DFT results

MnZnAl2 (space group I-4m2, no. 119) by DFT-r2SCAN -> orbital-resolved DOS at EF for Mn 3d (eV⁻¹ per Mn atom) 0.59, orbital-resolved DOS at EF for Zn 3d (eV⁻¹ per Zn atom) 0.011, orbital-resolved DOS at EF for Al 3p (eV⁻¹ per Al atom) 0.14
WSi2O6 (space group C2/c) by r2SCAN+U -> valence-band hole effective mass at an angle of 21° to a 2.9 m₀, hole effective mass along the b axis 6.1 m₀, effective mass of holes at 21° to the ab-plane normal 6.3 m₀
Mg6MnS8 (space group Fm-3m, no. 225) by DFT-r2SCAN -> average volume per atom 18.3 Å^3/atom
BaAlGe (space group P63/mmc, no. 194) by DFT-r2SCAN -> plasma energy ħω_p 3.31 eV, Fermi velocity vF (rms) 5.09 ×10⁵ m/s, product of resistivity and mean free path 23.3 ×10⁻¹⁶ Ω m², lowest plasma frequency ωp 2.15 eV, ħω_p (max) 3.75 eV, product of resistivity and electron mean free path along the most favourable axis 18.2 ×10⁻¹⁶ Ω m²
Cs2BaNp2O7 (space group I4/mmm, no. 139) by DFT-r2SCAN -> Np spin moment magnitude (with SOC) 1.57 μ_B
Cu2AgGa2 (space group Cmmm, no. 65) by DFT-r2SCAN -> EFG Vzz (Ga) 9.85 ×10²¹ V/m², electric field gradient asymmetry η at the gallium nucleus 0.65, Ga quadrupolar coupling constant CQ (absolute value) 40.7 MHz, max. NQR freq. (Ga) 21.8 MHz
Rb5Pu3O12 (space group P-62m, no. 189) by DFT-r2SCAN -> magnetic moment on the plutonium atom 1.63 μ_B
RbKRhCl6 (space group P312, no. 149) by DFT-HSE06 -> calculated direct gap Eg^dir 1.50 eV